DFT results

Crystal, Symmetry, System, Method, Remark, Result
Co at the coincidence interface of Cu(111) with N-terminated wurtzite AlN(000-1), -, "one solute atom per 0.72 nm², matched at 13:9 surface cells, rotated by 13.9°, AlN strained by -2.2% and -2.2%", RPBE, "the same calculation in r2SCAN missed its lab check; an idealized interface, with no sites tried inside the AlN; the fracture surfaces are metastable; the conductor would break within itself first", "Rice-Wang ΔW_sep per solute, solute retained on the cleaved Cu surface (< 0 embrittling) 0.09 eV"
CaIr₂Ge₂, #139, r2SCAN structure, LAK + Boltzmann transport with a constant relaxation time, the same calculation in r2SCAN missed its lab check on Hall coefficients for a constant mean free path, low-field ordinary Hall constant at 295 K for a field applied along the a direction (positive if hole-like) 3.73 ×10⁻¹⁰ m³/C; low-field ordinary Hall coefficient RH at 295 K for B ∥ c -0.692 ×10⁻¹⁰ m³/C; directionally averaged low-field Hall coefficient R0 at T = 295 K 2.26 ×10⁻¹⁰ m³/C
beta-Si₃N₄ (0001) with 6.0 OH and 6.0 NH groups per nm², -, "reaction C3H9Si* + H2 → C3H10Si + H* at a full inhibitor layer of (dimethylamino)trimethylsilane (bound by SiMe3(NMe2) + H* → SiC3H9* + C2H7N; 2.0 per nm²), 1.50 nm² cell", r²SCAN+rVV10, the slab has a lower form, q_Bader of the reacting O atom at the transition state -1.56 e; q_Bader of the reacting Si atom at the transition state 2.96 e
rutile cell of 8 TiO₂ formula units in which 1 In and 1 Ta occupy Ti sites, -, "lowest arrangement found, stress-free, space group P1, the ideal rutile cell's axes a ≤ b", GGA-PBEsol, not checked against measurements; functionals give different space groups; undoped rutile TiO2 comes out much too soft; includes local shifts around the defects, mean Ti polar displacement along the a axis 0.002 Å; polar displacement parallel to b averaged over titanium sites 0.049 Å; average polar displacement of Ti along c 0.015 Å
amorphous InGaO_x (In/Ga = 2/1), -, "O atom (bonded to 2 In and 2 Ga; 2.65 Å from the defect) at an O vacancy (charge +2; the missing O was bonded to 2 In and 1 Ga; nearest metals Ga at 1.8 Å, In at 2.5 Å, In at 2.6 Å, In at 2.9 Å and In at 3.4 Å)", r²SCAN, "not checked against measurements; a learned potential made the glass; includes a lasting rearrangement of the glass; without the cell's charged background, about 0.2 eV higher per unit of positive charge; with the core hole its sign may differ", initial-state O 1s core-level shift (CLS) from the mean O binding energy in the defect-free film 0.83 eV; initial-state O 1s core-level binding energy shift relative to the same atom in the defect-free structure 0.35 eV
m-HfO₂, -, "Mn_Hf, net spin 4 μB at charge +1 and 3 μB at charge 0", DD-r²SCAN, the spin is unsure; such values missed their lab check, "effective phonon energy at charge +1, +1/0 configuration coordinate 29 meV; relaxation energy in charge state 0, from the equilibrium geometry of charge state +1 1.28 eV; Huang–Rhys factor for lattice relaxation after the charge-state change +1 → 0, evaluated in charge state 0 35; effective phonon energy at charge 0, +1/0 configuration coordinate 31 meV; PL FWHM (0 K, electron capture, initial charge +1) 0.55 eV"
"AlN, layered hexagonal, buckling suppressed by constraint, Lu dopant on 16.7% of cation sites", -, "stress-free, one quasi-random Al40Lu8N48 cell", LDA, not checked against measurements, energy relative to the wurtzite phase 159.4 meV per formula unit
formation of a rearranged MnO₃⁺ ion via e⁻ + MnO₃Cl → MnO₃⁺ + Cl + 2e⁻ in the gas phase, -, -, B2GP-PLYP-D3(BJ)//ωB97X-D3(BJ), not checked against measurements; the double hybrid and the other functionals disagree, thermochemical onset at 0 K 17.81 eV